Simulation summary

- Si(NH)–NH–Si dimer with F (left) and CN (right) terminations: GGA-PBE destabilization energy from strain and crowding 0.98 eV per dimer, ionization energy 6.56 eV
- SnS:Li (N_Li = 10^18.82 cm⁻³, T_growth = 350 °C, anion share = 1): HSE (33% exact exchange) defect energies in mass action (remark: in holes, at the solubility limit) log10 of the doping limit in cm⁻³ 19.50
- LaAgC in P21/c, no spin: r²SCAN+rVV10 theoretical density 7.02 g cm⁻³, crystal binding energy relative to isolated atoms 5.30 eV atom⁻¹, density of states at the Fermi level 0.373 per eV per atom
- OsRe4TiN2 in P-6m2, #187, spin-restricted: r²SCAN mean atomic volume 12.1 A^3/atom